Computed values

RbCsH2 (P4/mmm, no. 123) by GGA-PBEsol => max. Γ phonon freq. (computed cell) 569.4 cm⁻¹, enthalpy of mixing ΔH_mix from the Fm-3m end members CsH and RbH 11.35 meV per atom
cubic AlN (F-43m, no. 216) by SevenNet-l3i5+D3(BJ) (machine-learned potential) => max. Γ phonon freq. (computed cell) 739.8 cm⁻¹
Bi4SeS5 (P21/m, no. 11) by r²SCAN => max. Γ phonon freq. (computed cell) 298.4 cm⁻¹, enthalpy of mixing ΔH_mix from the Pnma end members Bi2Se3 and Bi2S3 1.198 meV per atom
TiMg2GeO6 (R3, no. 146) by r²SCAN => max. Γ phonon freq. (computed cell) 711.2 cm⁻¹
3C-SiC (F-43m) by LDA => max. Γ phonon freq. (computed cell) 834.2 cm⁻¹, alloy formation energy referenced to the Fd-3m phases of carbon and silicon -256.3 meV per atom
antiperovskite Sr3PbO (Pm-3m) by GGA-PBE => max. Γ phonon freq. (computed cell) 225.7 cm⁻¹
Li2Zn2AsP (P-4m2) by PET-OMat-S (machine-learned potential) => max. Γ phonon freq. (computed cell) 377.9 cm⁻¹, enthalpy of mixing ΔH_mix from the F-43m end members LiZnP and LiZnAs 5.002 meV per atom
CdMgZn2O4 (Amm2) by GGA-PBE => max. Γ phonon freq. (computed cell) 556.1 cm⁻¹, enthalpy of mixing ΔH_mix from the Amm2 end members CdZn3O4 and CdMg3O4 -3.427 meV per atom
HgZnTe2 (P-4m2, no. 115) by Stillinger-Weber (force field) => max. Γ phonon freq. (computed cell) 260.1 cm⁻¹, enthalpy of mixing ΔH_mix from the F-43m end members HgTe and ZnTe 8.040 meV per atom
CuCdSeSO8 (Cm, no. 8) by MACE-MPA-0 (machine-learned potential) => max. Γ phonon freq. (computed cell) 1054 cm⁻¹
PbSrBa2O (P4/mmm, no. 123) by PBE+D3(BJ) => max. Γ phonon freq. (computed cell) 216.1 cm⁻¹
TiZr5O6 (P-6, no. 174) by MACE-MPA-0 (machine-learned potential) => max. Γ phonon freq. (computed cell) 535.8 cm⁻¹, enthalpy of mixing ΔH_mix from the P-62m end members TiO and ZrO -8.000 meV per atom
Sn2GeN4 (P21/m, no. 11) by PET-OMat-S+D3(BJ) (machine-learned potential) => max. Γ phonon freq. (computed cell) 824.8 cm⁻¹, enthalpy of mixing ΔH_mix from the P63/m end members Sn3N4 and Ge3N4 34.02 meV per atom
MoZrNa2O6 (R3, no. 146) by GGA-PBE => max. Γ phonon freq. (computed cell) 859.5 cm⁻¹
Mn3Zn2LiO8 (R3m, no. 160) by MACE-MPA-0 (machine-learned potential) => max. Γ phonon freq. (computed cell) 579.2 cm⁻¹
Cd4Se3S (P-43m, no. 215) by GGA-PBEsol => max. Γ phonon freq. (computed cell) 256.3 cm⁻¹, enthalpy of mixing ΔH_mix from the F-43m end members CdSe and CdS 4.231 meV per atom